DFT results

DFT-r2SCAN run on MnC4N6 in P42/mnm (remark: not the ground state) finished: theoretical widest gap near the Fermi level = 2.578 eV, theoretical gap between filled and empty levels = 2.578 eV
TM run on Nb3Au2 in I4/mmm, Ti substituting for Nb (next to 2 Au and 12 Nb), 1 in 15 (remark: doubtful: it includes the strain energy of another functional's geometry) finished: substitution energy = 0.17 eV